First-principles data

| Compound | Case | Functional | Remark | Result |
|---|---|---|---|---|
| amorphous SiO₂ with a surface OH density of 4.1 nm⁻² | etch step (*O)2Si(OH)2 + HCOOH(g) → (*O)Si(OCHO)(OH)2 + *OH (HCOOH breaking the Si-O back bond; once the site has reacted with 1 H2O), initial coordination shell of the reacting Si: 4 O at 1.61, 1.63, 1.63 and 1.63 Å, scissile bond 1.63 Å, supercell area 1.45 nm² | HSE06-D3(BJ)//r²SCAN+rVV10 with a CCSD(T) cluster correction | not checked against measurements; one patch of a glass that a learned potential made; one site of one small amorphous model; the surface is metastable, as it has a lower form | adsorption energy before reaction (negative if bound) -0.84 eV; reaction energy (from the separated reactants to the product) 0.04 eV |
| 4H-SiC(0001) with single-bilayer steps and hydrogen passivation everywhere but the reaction site | reaction C2H2(g) → C2H2* (addition to dangling bonds; one C atom bonds to each site) at an atom of a step's edge and a top atom bonded to it (bare C and bare Si), periodic surface cell, 2.62 nm² | rev-vdW-DF2//r²SCAN+rVV10 | not checked against measurements | adsorption energy before reaction (negative if bound) -0.54 eV; reaction energy (from the separated reactants to the product) -2.86 eV |
| hydrogen-passivated silicon (001) 2×1 surface at −1.5% strain parallel to the surface | reaction SiH4(g) + H* → SiH3* + H2(g) (exchange with a surface group; the molecule's Si atom gives one of its own H atoms to the leaving group, and takes the surface's) at a surface Si atom, periodic surface cell, 2.29 nm² | RPBE//r²SCAN+rVV10 | not checked against measurements | adsorption energy before reaction (negative if bound) 0.18 eV; reaction energy (from the separated reactants to the separated products) 0.02 eV; reaction energy (from the separated reactants to the adsorbed products, before desorption) 0.09 eV; desorption energy of the gaseous product -0.06 eV |
| NH₂/NH-terminated β-Si₃N₄(0001) (6.0 NH₂/nm², 6.0 NH/nm²) | etch step (*N)2ZrF2 + H2O(g) → (*N)ZrF2(OH) + *NH (H2O breaking the Zr-N back bond; once the site has reacted with 1 HF; Zr in place of the reacting Si atom; the site also has a dative bond to *NH; the site also has a dative bond to *NH2), supercell cross-section 1.50 nm² | HSE06-D3(BJ)//r²SCAN+rVV10 | not checked against measurements | adsorption energy before reaction (negative if bound) -0.61 eV; reaction energy (from the separated reactants to the product) -0.57 eV |
| bare a-HfO₂ | ligand transfer O* + SOCl2 → O-SOCl* + Cl*, which hands Cl to a top Hf atom (originally bonded to 5 O), 1.19 nm^2 surface supercell | RPBE//r²SCAN+rVV10 | not checked against measurements; one patch of a glass that a learned potential made | adsorption energy before reaction (negative if bound) -0.16 eV; reaction energy (from the separated reactants to the product) -2.02 eV |
| Si₀.₅Ge₀.₅(100) (2×1) reconstruction with one F on each atom of the dimers | etch step (*Ge)(*Si)SiF2 + F2(g) → (*Si)SiF3 + *GeF (F2 breaking the Si-Ge back bond; once the site has reacted with 1 F2), Si site with initial bonds d(Si–F) = 1.59 and 1.59 Å, d(Si–Si) = 2.34 Å, d(Si–Ge) = 2.38 Å, A_cell = 1.22 nm² | RPBE//r²SCAN+rVV10 | not checked against measurements; one random arrangement of the alloy | adsorption energy before reaction (negative if bound) 0.17 eV; reaction energy (from the separated reactants to the product) -5.85 eV; reaction energy (from the separated reactants to the product, at the best site found) -6.08 eV |
| Ge(100)-(2×1) with H-Ge-Ge-H surface dimers | reaction Ge-H* + AlMe3 → Ge-AlMe2* + CH4 (ligand exchange on a hydrogen-ended surface), periodic surface cell, 1.28 nm² | RPBE//r²SCAN+rVV10 | not checked against measurements | adsorption energy before reaction (negative if bound) 0.29 eV; reaction energy (from the separated reactants to the separated products) -0.67 eV; reaction energy (from the separated reactants to the adsorbed products, before desorption) -0.46 eV; desorption energy of the gaseous product -0.22 eV |
| a-AlOF | ligand transfer F* + Hacac → acac* + HF, which hands acac to a top Al atom (originally bonded to 4 F and 2 O), 1.39 nm^2 surface supercell | rev-vdW-DF2//r²SCAN+rVV10 | not checked against measurements; one site of one small amorphous model; the starting site has a lower form | adsorption energy before reaction (negative if bound) -1.16 eV; reaction energy (from the separated reactants to the separated products, in the surface's lowest form found) -0.55 eV |